rev-vdW-DF2 run on (112) slab of tetragonal WSi₂ with one Ta atom substituted at the W site 5.1 Å below its Si-terminated surface finished: shortest Ta–W distance = 3.22 Å